First-principles data

We ran LAK on a two-dimensional crystal of TiSnF8 (in-plane εxx = εyy = -2%) and found that its conduction band minimum below the vacuum level is 6.80 eV.

When wurtzite SiGe [P63mc] (+2.4% biaxial strain in the (0001) plane) is calculated with PBEsol, the E_strain is 14.69 meV per atom and the mean in-plane stress (negative in compression) is 4.344 GPa.

We ran PBE on HfVO4 [P-421m] (spins ferromagnetic) (remark: doubtful: it includes the strain energy of another functional's geometry) and found that its formation enthalpy is -2.86 eV per atom.

We ran TPSS on LiAg2Al [Fm-3m] and found that its average DOS within approximately ±0.4 eV of the Fermi level is 0.250 states/eV per atom.

We ran MACE-MPA-0 (machine-learned potential) on ordered Cd3As1.5Sb0.5 [R-3m, rhombohedral] and found that its atomic volume is 28.1 A^3/atom.

We ran PBE on BaMgAs [I4/mmm, tetragonal] and found that its calculated band gap is 0.00 eV.

When CSiO4 [P321, trigonal] is calculated with LDA (remark: doubtful: it includes the strain energy of another functional's geometry), the formation enthalpy is -1.98 eV per atom.

We ran PBE on Mg3ZnF8 [Immm] and found that its atomic volume is 11.8 A^3/atom.